DFT results

Q: What does HISS give for ZnZr2N(001) [Cmcm, No. 63] (film 8.8 angstroms in thickness)?
A: The density of states within about 0.2 eV of the Fermi level is 0.407 states/eV per atom.

Q: What does r2SCAN meta-GGA give for a (100) film of Mg2LaSnGe (about 9 Å thick, with Al for the outermost Mg)?
A: The density of states within about 0.2 eV of the Fermi level is 0.496 states/eV per atom.

Q: What does PBEsol+SOC give for PdCo2Si2(100) [P4/mbm, No. 127] (film 6.6 angstroms in thickness)?
A: The density of states within about 0.2 eV of the Fermi level is 0.739 states/eV per atom, the largest spin moment on one atom is 0.790 μB and the largest orbital moment on one atom, in size is 0.050 μB.

Task: estimate the rMS-RPBEl result for NbO-type tungsten mononitride.
Answer: density of states within about 0.2 eV of the Fermi level 0.273 states/eV per atom